Calculated properties

Task: estimate the PBEsol result for La2ScTl9 (space group No. 164).
Answer: electronic DOS in a window of about ±0.4 eV centered on the Fermi energy 0.522 states/eV per atom

Task: estimate the PBEsol result for HfNbO8Ti2 (space group No. 8) ((100)-plane biaxial strain: +1.6%) (remark: doubtful).
Answer: electronic DOS in a window of about ±0.4 eV centered on the Fermi energy 0.278 states/eV per atom

Q: What does PBEsol give for Pt3NiCu8 (space group Pmmm)?
A: The electronic DOS in a window of about ±0.4 eV centered on the Fermi energy is 0.606 states/eV per atom.

Q: What does PBEsol give for orthorhombic CMo2 (external pressure of 7.5 GPa)?
A: The electronic DOS in a window of about ±0.4 eV centered on the Fermi energy is 0.546 states/eV per atom.